Calculated properties

Y3Ga3Si [#44] by r²SCAN -> decomposition energy ΔE_d (compound minus competing phases) 28 meV atom⁻¹, density of states at the Fermi level 0.49 per eV per atom